DFT results

With the Bethe-Salpeter equation for an X-ray absorption spectrum (on r2SCAN's bands), we obtain for Dy₂(CN₂)₃ (C2/m, No. 12) (remark: at one of N's 3 sites) a Bethe–Salpeter N 1s photoabsorption cross section at the lowest-energy peak of 2.24 Mb. With the Bethe-Salpeter equation for an X-ray absorption spectrum (on r2SCAN's bands), we obtain for Mg2InSbN4 (Pmn21) (remark: at one of N's 3 sites) a Bethe–Salpeter N 1s photoabsorption cross section at the lowest-energy peak of 2.09 Mb. With the Bethe-Salpeter equation for an X-ray absorption spectrum (on r2SCAN's bands), we obtain for Na₅WO₄N (Cmc2₁, No. 36) a Bethe–Salpeter N 1s photoabsorption cross section at the lowest-energy peak of 4.73 Mb. Calculations on cubic gallium mononitride with the Bethe-Salpeter equation for an X-ray absorption spectrum (on r2SCAN's bands) yield a Bethe–Salpeter N 1s photoabsorption cross section at the lowest-energy peak of 3.11 Mb. Calculations on SiNCl (Pca2₁, No. 29) with the Bethe-Salpeter equation for an X-ray absorption spectrum (on r2SCAN's bands) yield a Bethe–Salpeter N 1s photoabsorption cross section at the lowest-energy peak of 4.11 Mb. Calculations on β-TaON (P21/c) with the Bethe-Salpeter equation for an X-ray absorption spectrum (on r2SCAN's bands) yield a Bethe–Salpeter N 1s photoabsorption cross section at the lowest-energy peak of 1.39 Mb. Calculations on Y₂ScN₃ (P3̄m1, No. 164) with the Bethe-Salpeter equation for an X-ray absorption spectrum (on r2SCAN's bands) (remark: at one of N's 2 sites) yield a Bethe–Salpeter N 1s photoabsorption cross section at the lowest-energy peak of 1.69 Mb. Calculations on Si(NH₂)₂F₂ (C2/m, No. 12) with the Bethe-Salpeter equation for an X-ray absorption spectrum (on r2SCAN's bands) yield a Bethe–Salpeter N 1s photoabsorption cross section at the lowest-energy peak of 4.35 Mb. Calculations on Si2(CN2)N2 (Aea2) with the Bethe-Salpeter equation for an X-ray absorption spectrum (on r2SCAN's bands) (remark: at one of N's 2 sites) yield a Bethe–Salpeter N 1s photoabsorption cross section at the lowest-energy peak of 3.88 Mb. Calculations on Sr₅Ti₂N₆ (C2/c, No. 15) with the Bethe-Salpeter equation for an X-ray absorption spectrum (on r2SCAN's bands) (remark: at one of N's 3 sites) yield a Bethe–Salpeter N 1s photoabsorption cross section at the lowest-energy peak of 1.97 Mb. With the Bethe-Salpeter equation for an X-ray absorption spectrum (on r2SCAN's bands), we obtain for Al₂(CN₂)₃ (R3̄c, No. 167) a Bethe–Salpeter N 1s photoabsorption cross section at the lowest-energy peak of 2.41 Mb. Calculations on Tilden's reagent (P2₁/c, No. 14) with the Bethe-Salpeter equation for an X-ray absorption spectrum (on r2SCAN's bands) yield a Bethe–Salpeter N 1s photoabsorption cross section at the lowest-energy peak of 14.24 Mb.